Within r²SCAN, trigonal Ba3Mg2Au4Zn2 (P-3m1) is found to have a hyperbolic bandwidth of 0.00 eV and an average interband ε₂ between 800 and 2500 nm of 33. Within r²SCAN, tetragonal LaMg4Ge2 (P42/mnm) is found to have a hyperbolic bandwidth of 0.00 eV and an average interband ε₂ between 800 and 2500 nm of 33. orthorhombic ordered In2.5Ga0.5Bi (Pbam) was studied in r²SCAN+rVV10, where its hyperbolic bandwidth equals 0.00 eV and its average interband ε₂ between 800 and 2500 nm equals 94. tetragonal CaAgBi2 (P4/mmm) was studied in r²SCAN+rVV10, where its hyperbolic bandwidth equals 0.00 eV and its average interband ε₂ between 800 and 2500 nm equals 16. Within r²SCAN, Hf4AuPN2 (P-6m2) is found to have a hyperbolic bandwidth of 0.00 eV and an average interband ε₂ between 800 and 2500 nm of 36. Within r²SCAN, orthorhombic RhPtZn6 (Pmm2) is found to have a hyperbolic bandwidth of 0.00 eV and an average interband ε₂ between 800 and 2500 nm of 32. Within r²SCAN, La4ZnGeO (Cmcm) is found to have a hyperbolic bandwidth of 0.00 eV and an average interband ε₂ between 800 and 2500 nm of 30. tetragonal BaMgIn2Ga (I-4m2) was studied in r²SCAN, where its hyperbolic bandwidth equals 0.00 eV and its average interband ε₂ between 800 and 2500 nm equals 28.